Within r²SCAN+rVV10, wurtzite AlN with Be on 25% of the cation sites and Ti on 25% of the cation sites (stress-free, one quasi-random Al24Be12Ti12N48 cell, lowest unconstrained path found for polarization reversal in 48 formula units) (remark: not checked against measurements) is found to have a switching barrier of 53.4 meV per formula unit.
Within DFT-LDA, wurtzite AlN alloyed with Zn and Hf at 8.33% and 8.33% of the cation sites, respectively ((0001) epitaxial film, +3% biaxial strain, alloy modeled by one Al₄₀Zn₄Hf₄N₄₈ SQS, polarization reversal of 48 formula units along the lowest path found without constraints) (remark: not checked against measurements) is found to have a switching barrier of 66.9 meV per formula unit.
Within HSE06 on r²SCAN+rVV10 geometries, cation-codoped polar orthorhombic Hf₀.₅Zr₀.₅O₂ containing Ba (6.25% of cation sites) and Nb (12.5% of cation sites) (unstressed, one Hf₁₃Zr₁₃Nb₄Ba₂O₆₄ SQS, uniform polarization inversion, polar → tetragonal → reversed polar) (remark: not checked against measurements) is found to have a switching barrier of 29.7 meV per formula unit.
polar orthorhombic (Pca21) HfO2 with Y on 6.25% of the cation sites and compensating vacancies on 1.56% of the O sites ((001) film at -2% biaxial strain, one quasi-random Hf30Y2O63 cell, uniform polarization reversal with oxygen crossing the cation planes, through Pbcm) was studied in r²SCAN+rVV10 (remark: not checked against measurements), where its switching barrier equals 145.3 meV per formula unit, its energy of the reversed state relative to the start, with the dopants left in place equals 2.6 meV per formula unit and its spontaneous polarization (half the charge switched along c) equals 66.7 μC/cm².